Task: estimate the r2SCAN+rVV10 result for trigonal Sc2CI2 (P-3m1, No. 164).
Answer: formation energy from the elements -1.10 eV/atom

Task: estimate the PBE result for triclinic Al4O11As2 (P-1, No. 2).
Answer: net magnetic moment μ 0.00 μ_B/atom

Q: What does r2SCAN+U give for Na6Ni5Mn6O21(O2) (P1)?
A: The density is 4.16 g/cc and the energy above the convex hull of competing phases is 37 meV atom⁻¹.

Measurements on NpNa3F8 (I4/mmm) find a formation enthalpy of -3714 kJ/mol (298.15 K, derived from reaction data).
Task: estimate the r2SCAN result for tetragonal NpNa3F8 (I4/mmm, No. 139).
Answer: formation energy from the elements -3.36 eV/atom